Computed values

alpha-ZrNCl
functional: r2SCAN+rVV10
electron effective mass for density of states calculations: 1.57 m₀
effective electron mass m<sub>n</sub>* in the direction of lowest mass: 0.35 m₀
energy of the next band above the CBM at the same k-point, relative to the CBM: 1.21 eV
DOS effective mass m<sub>d</sub>* for holes: 1.54 m₀
hole effective mass in the lightest direction: 0.38 m₀
maximum eigenvalue of the hole effective-mass tensor: 46.5 m₀

CuZnSn3P5 in P21
functional: r2SCAN+rVV10
electron effective mass for density of states calculations: 0.80 m₀
effective electron mass m<sub>n</sub>* in the direction of lowest mass: 0.29 m₀
maximum directional electron effective mass: 0.35 m₀
energy of the next band above the CBM at the same k-point, relative to the CBM: 0.00 eV
DOS effective mass m<sub>d</sub>* for holes: 0.57 m₀
hole effective mass in the lightest direction: 0.24 m₀

Au<sub>2</sub>Cs<sub>2</sub>P<sub>2</sub>S<sub>6</sub> in C2/m
functional: r2SCAN+rVV10
electron effective mass for density of states calculations: 0.69 m₀
effective electron mass m<sub>n</sub>* in the direction of lowest mass: 0.23 m₀
maximum directional electron effective mass: 3.23 m₀
energy of the next band above the CBM at the same k-point, relative to the CBM: 0.71 eV
DOS effective mass m<sub>d</sub>* for holes: 1.98 m₀
hole effective mass in the lightest direction: 1.14 m₀

SnGeSe<sub>2</sub> in Pmc2<sub>1</sub>
functional: r2SCAN+rVV10
electron effective mass for density of states calculations: 0.60 m₀
effective electron mass m<sub>n</sub>* in the direction of lowest mass: 0.26 m₀
maximum directional electron effective mass: 0.63 m₀
energy of the next band above the CBM at the same k-point, relative to the CBM: 0.54 eV
DOS effective mass m<sub>d</sub>* for holes: 1.34 m₀
hole effective mass in the lightest direction: 0.45 m₀